DFT results

Within r²SCAN, CoMn3B4 (space group No. 6) is found to have a nearest neighbours (B–B) of 1.80 Å, a nearest neighbours (Co–B) of 2.12 Å and a nearest neighbours (Mn–B) of 2.14 Å.
AuPdV (space group No. 15) was studied in r²SCAN, where its nearest neighbours (Pd–Au) equals 2.74 Å and its nearest neighbours (V–Au) equals 2.74 Å.
IrRh2La6 (space group No. 14) was studied in r²SCAN, where its nearest neighbours (La–Ir) equals 2.79 Å and its nearest neighbours (La–Rh) equals 2.84 Å.
Within r²SCAN, Sn2CuMg3Y3 (space group No. 189) is found to have a nearest neighbours (Mg–Cu) of 2.82 Å, a nearest neighbours (Mg–Sn) of 2.94 Å and a nearest neighbours (Y–Cu) of 3.02 Å.
Within r²SCAN, Mg5Ga3 (space group Fmmm) is found to have a nearest neighbours (Mg–Ga) of 2.93 Å.
CuP2Se (space group No. 61) was studied in r2SCAN+rVV10, where its nearest neighbours (P–P) equals 2.21 Å, its nearest neighbours (Cu–P) equals 2.25 Å and its nearest neighbours (P–Se) equals 2.29 Å.
Mn3VZr2 (space group No. 194) was studied in r²SCAN, where its nearest neighbours (V–Mn) equals 2.55 Å and its nearest neighbours (Zr–Mn) equals 2.93 Å.
Ru3FeSc4 (space group No. 139) was studied in r²SCAN, where its nearest neighbours (Sc–Ru) equals 2.73 Å and its nearest neighbours (Sc–Fe) equals 2.81 Å.
Within r2SCAN+rVV10, TiTe5 (space group No. 63) is found to have a nearest neighbours (Te–Te) of 2.71 Å and a nearest neighbours (Ti–Te) of 2.87 Å.
In4Sc5La (space group No. 123) was studied in r²SCAN, where its nearest neighbours (Sc–In) equals 3.07 Å and its nearest neighbours (La–La) equals 3.36 Å.
Pd2BaSbAs (space group No. 139) was studied in r²SCAN, where its nearest neighbours (Pd–As) equals 2.55 Å, its nearest neighbours (Pd–Sb) equals 2.77 Å and its nearest neighbours (Ba–As) equals 3.45 Å.
Mo4V7Nb (space group No. 2) was studied in r²SCAN, where its nearest neighbours (V–V) equals 2.55 Å, its nearest neighbours (V–Mo) equals 2.56 Å and its nearest neighbours (Nb–V) equals 2.61 Å.
Within r²SCAN, V4CoPt5 (space group Pmmm) is found to have a nearest neighbours (Pt–Pt) of 2.66 Å, a nearest neighbours (V–Co) of 2.66 Å and a nearest neighbours (V–V) of 2.70 Å.
Within r²SCAN, Ti4C2PS (space group No. 187) is found to have a nearest neighbours (Ti–C) of 2.16 Å, a nearest neighbours (Ti–P) of 2.51 Å and a nearest neighbours (Ti–S) of 2.51 Å.
Within r²SCAN, NiSiP2 (space group No. 115) is found to have a nearest neighbours (Ni–P) of 2.19 Å and a nearest neighbours (Si–P) of 2.25 Å.
Sn7Au5 (space group No. 12) was studied in r²SCAN, where its nearest neighbours (Au–Sn) equals 2.73 Å.